First-principles data

crystal & case & functional & remark & result \\
\hline
pair of neutral Si and Ca atoms in vacuum & calcium projectile, silicon target at rest, energies in the laboratory system, classical scattering by the repulsive branch of the lowest state identified & scalar-relativistic r2SCAN & not checked against measurements & cross-section for nuclear stopping at an energy of 243 eV 392 eV Å²; cross-section for nuclear stopping at an energy of 728 eV 651 eV Å²; cross-section for nuclear stopping at an energy of 2427 eV 930 eV Å²; cross-section for nuclear stopping at an energy of 7281 eV 1210 eV Å² \\
pair of neutral Fe and W atoms in vacuum & tungsten projectile, iron target at rest, energies in the laboratory system, classical scattering by the repulsive branch of the lowest state identified & scalar-relativistic r2SCAN & not checked against measurements & cross-section for nuclear stopping at an energy of 429 eV 588 eV Å²; cross-section for nuclear stopping at an energy of 1288 eV 1180 eV Å²; cross-section for nuclear stopping at an energy of 4292 eV 2350 eV Å²; cross-section for nuclear stopping at an energy of 12876 eV 3930 eV Å² \\
pair of neutral Cu and In atoms in vacuum & indium projectile, copper target at rest, energies in the laboratory system, classical scattering by the repulsive branch of the lowest state identified & scalar-relativistic r2SCAN & not checked against measurements & cross-section for nuclear stopping at an energy of 281 eV 562 eV Å²; cross-section for nuclear stopping at an energy of 842 eV 1070 eV Å²; cross-section for nuclear stopping at an energy of 2807 eV 1930 eV Å²; cross-section for nuclear stopping at an energy of 8421 eV 3100 eV Å² \\
pair of neutral Ne and As atoms in vacuum & arsenic projectile, neon target at rest, energies in the laboratory system, classical scattering by the repulsive branch of the lowest state identified & scalar-relativistic r2SCAN & not checked against measurements & cross-section for nuclear stopping at an energy of 471 eV 431 eV Å²; cross-section for nuclear stopping at an energy of 1414 eV 781 eV Å²; cross-section for nuclear stopping at an energy of 4713 eV 1240 eV Å²; cross-section for nuclear stopping at an energy of 14138 eV 1690 eV Å² \\
an isolated pair of neutral P and Sc atoms & lowest electronic state found, classical scattering by the repulsive part of the potential, P striking Sc at rest, by laboratory energy & scalar-relativistic r2SCAN & not checked against measurements & cross-section for nuclear stopping at an energy of 169 eV 265 eV Å²; cross-section for nuclear stopping at an energy of 507 eV 466 eV Å²; cross-section for nuclear stopping at an energy of 1689 eV 685 eV Å²; cross-section for nuclear stopping at an energy of 5067 eV 902 eV Å² \\
pair of neutral Fe and In atoms in vacuum & indium projectile, iron target at rest, energies in the laboratory system, classical scattering by the repulsive branch of the lowest state identified & scalar-relativistic r2SCAN & not checked against measurements & cross-section for nuclear stopping at an energy of 306 eV 591 eV Å²; cross-section for nuclear stopping at an energy of 917 eV 1090 eV Å²; cross-section for nuclear stopping at an energy of 3056 eV 1930 eV Å²; cross-section for nuclear stopping at an energy of 9168 eV 3110 eV Å² \\
pair of neutral Cd and Au atoms in vacuum & gold projectile, cadmium target at rest, energies in the laboratory system, classical scattering by the repulsive branch of the lowest state identified & scalar-relativistic r2SCAN & not checked against measurements & cross-section for nuclear stopping at an energy of 275 eV 728 eV Å²; cross-section for nuclear stopping at an energy of 826 eV 1430 eV Å²; cross-section for nuclear stopping at an energy of 2752 eV 2730 eV Å²; cross-section for nuclear stopping at an energy of 8256 eV 4620 eV Å² \\
pair of neutral B and N atoms in vacuum & nitrogen projectile, boron target at rest, energies in the laboratory system, classical scattering by the repulsive branch of the lowest state identified & scalar-relativistic r2SCAN & not checked against measurements & cross-section for nuclear stopping at an energy of 230 eV 126 eV Å²; cross-section for nuclear stopping at an energy of 689 eV 170 eV Å²; cross-section for nuclear stopping at an energy of 2296 eV 197 eV Å²; cross-section for nuclear stopping at an energy of 6887 eV 186 eV Å² \\
pair of neutral Al and Zn atoms in vacuum & aluminum projectile, zinc target at rest, energies in the laboratory system, classical scattering by the repulsive branch of the lowest state identified & scalar-relativistic r2SCAN & not checked against measurements & cross-section for nuclear stopping at an energy of 141 eV 171 eV Å²; cross-section for nuclear stopping at an energy of 424 eV 307 eV Å²; cross-section for nuclear stopping at an energy of 1413 eV 504 eV Å²; cross-section for nuclear stopping at an energy of 4238 eV 697 eV Å² \\
pair of neutral Be and Pt atoms in vacuum & platinum projectile, beryllium target at rest, energies in the laboratory system, classical scattering by the repulsive branch of the lowest state identified & scalar-relativistic r2SCAN & not checked against measurements & cross-section for nuclear stopping at an energy of 2265 eV 460 eV Å²; cross-section for nuclear stopping at an energy of 6794 eV 786 eV Å²; cross-section for nuclear stopping at an energy of 22647 eV 1230 eV Å²; cross-section for nuclear stopping at an energy of 67940 eV 1640 eV Å² \\
pair of neutral Ru and Rh atoms in vacuum & rhodium projectile, ruthenium target at rest, energies in the laboratory system, classical scattering by the repulsive branch of the lowest state identified & scalar-relativistic r2SCAN & not checked against measurements & cross-section for nuclear stopping at an energy of 202 eV 450 eV Å²; cross-section for nuclear stopping at an energy of 605 eV 913 eV Å²; cross-section for nuclear stopping at an energy of 2018 eV 1810 eV Å²; cross-section for nuclear stopping at an energy of 6054 eV 2970 eV Å² \\
isolated neutral Ni–Ni diatomic system & lowest electronic state found, classical scattering by the repulsive part of the potential, Ni striking Ni at rest, by laboratory energy & scalar-relativistic r2SCAN & not checked against measurements & cross-section for nuclear stopping at an energy of 200 eV 323 eV Å²; cross-section for nuclear stopping at an energy of 600 eV 610 eV Å²; cross-section for nuclear stopping at an energy of 2000 eV 1080 eV Å²; cross-section for nuclear stopping at an energy of 6000 eV 1720 eV Å² \\
an isolated pair of neutral K and As atoms & lowest electronic state found, classical scattering by the repulsive part of the potential, K striking As at rest, by laboratory energy & scalar-relativistic r2SCAN & not checked against measurements & cross-section for nuclear stopping at an energy of 152 eV 267 eV Å²; cross-section for nuclear stopping at an energy of 457 eV 468 eV Å²; cross-section for nuclear stopping at an energy of 1522 eV 759 eV Å²; cross-section for nuclear stopping at an energy of 4566 eV 1120 eV Å² \\
pair of neutral Si and Ga atoms in vacuum & silicon projectile, gallium target at rest, energies in the laboratory system, classical scattering by the repulsive branch of the lowest state identified & scalar-relativistic r2SCAN & not checked against measurements & cross-section for nuclear stopping at an energy of 140 eV 176 eV Å²; cross-section for nuclear stopping at an energy of 421 eV 310 eV Å²; cross-section for nuclear stopping at an energy of 1403 eV 528 eV Å²; cross-section for nuclear stopping at an energy of 4208 eV 734 eV Å² \\
pair of neutral Cl and Ag atoms in vacuum & silver projectile, chlorine target at rest, energies in the laboratory system, classical scattering by the repulsive branch of the lowest state identified & scalar-relativistic r2SCAN & not checked against measurements & cross-section for nuclear stopping at an energy of 404 eV 576 eV Å²; cross-section for nuclear stopping at an energy of 1213 eV 1080 eV Å²; cross-section for nuclear stopping at an energy of 4043 eV 1940 eV Å²; cross-section for nuclear stopping at an energy of 12128 eV 2830 eV Å² \\
pair of neutral S and Ca atoms in vacuum & sulfur projectile, calcium target at rest, energies in the laboratory system, classical scattering by the repulsive branch of the lowest state identified & scalar-relativistic r2SCAN & not checked against measurements & cross-section for nuclear stopping at an energy of 180 eV 300 eV Å²; cross-section for nuclear stopping at an energy of 540 eV 523 eV Å²; cross-section for nuclear stopping at an energy of 1800 eV 769 eV Å²; cross-section for nuclear stopping at an energy of 5400 eV 1000 eV Å² \\
pair of neutral Li and Ca atoms in vacuum & calcium projectile, lithium target at rest, energies in the laboratory system, classical scattering by the repulsive branch of the lowest state identified & scalar-relativistic r2SCAN & not checked against measurements & cross-section for nuclear stopping at an energy of 677 eV 295 eV Å²; cross-section for nuclear stopping at an energy of 2032 eV 390 eV Å²; cross-section for nuclear stopping at an energy of 6775 eV 491 eV Å²; cross-section for nuclear stopping at an energy of 20325 eV 492 eV Å² \\
an isolated pair of neutral Be and S atoms & lowest electronic state found, classical scattering by the repulsive part of the potential, Be striking S at rest, by laboratory energy & scalar-relativistic r2SCAN & not checked against measurements & cross-section for nuclear stopping at an energy of 128 eV 73.4 eV Å²; cross-section for nuclear stopping at an energy of 384 eV 104 eV Å²; cross-section for nuclear stopping at an energy of 1281 eV 137 eV Å²; cross-section for nuclear stopping at an energy of 3843 eV 136 eV Å² \\
pair of neutral In and Ta atoms in vacuum & tantalum projectile, indium target at rest, energies in the laboratory system, classical scattering by the repulsive branch of the lowest state identified & scalar-relativistic r2SCAN & not checked against measurements & cross-section for nuclear stopping at an energy of 258 eV 667 eV Å²; cross-section for nuclear stopping at an energy of 773 eV 1290 eV Å²; cross-section for nuclear stopping at an energy of 2576 eV 2470 eV Å²; cross-section for nuclear stopping at an energy of 7728 eV 4200 eV Å² \\
pair of neutral Mg and Os atoms in vacuum & magnesium projectile, osmium target at rest, energies in the laboratory system, classical scattering by the repulsive branch of the lowest state identified & scalar-relativistic r2SCAN & not checked against measurements & cross-section for nuclear stopping at an energy of 113 eV 85.3 eV Å²; cross-section for nuclear stopping at an energy of 338 eV 155 eV Å²; cross-section for nuclear stopping at an energy of 1128 eV 267 eV Å²; cross-section for nuclear stopping at an energy of 3383 eV 403 eV Å² \\
pair of neutral Fe and Sn atoms in vacuum & tin projectile, iron target at rest, energies in the laboratory system, classical scattering by the repulsive branch of the lowest state identified & scalar-relativistic r2SCAN & not checked against measurements & cross-section for nuclear stopping at an energy of 313 eV 602 eV Å²; cross-section for nuclear stopping at an energy of 938 eV 1120 eV Å²; cross-section for nuclear stopping at an energy of 3126 eV 1980 eV Å²; cross-section for nuclear stopping at an energy of 9377 eV 3180 eV Å² \\
pair of neutral Ge and Bi atoms in vacuum & bismuth projectile, germanium target at rest, energies in the laboratory system, classical scattering by the repulsive branch of the lowest state identified & scalar-relativistic r2SCAN & not checked against measurements & cross-section for nuclear stopping at an energy of 388 eV 740 eV Å²; cross-section for nuclear stopping at an energy of 1163 eV 1440 eV Å²; cross-section for nuclear stopping at an energy of 3877 eV 2760 eV Å²; cross-section for nuclear stopping at an energy of 11632 eV 4540 eV Å² \\
pair of neutral P and Sb atoms in vacuum & antimony projectile, phosphorus target at rest, energies in the laboratory system, classical scattering by the repulsive branch of the lowest state identified & scalar-relativistic r2SCAN & not checked against measurements; the basis may hold a barely bound electron too tightly & cross-section for nuclear stopping at an energy of 14793 eV 2940 eV Å² \\
pair of neutral Pd and Cs atoms in vacuum & palladium projectile, cesium target at rest, energies in the laboratory system, classical scattering by the repulsive branch of the lowest state identified & scalar-relativistic r2SCAN & not checked against measurements & cross-section for nuclear stopping at an energy of 180 eV 472 eV Å²; cross-section for nuclear stopping at an energy of 540 eV 944 eV Å²; cross-section for nuclear stopping at an energy of 1801 eV 1810 eV Å²; cross-section for nuclear stopping at an energy of 5402 eV 2930 eV Å² \\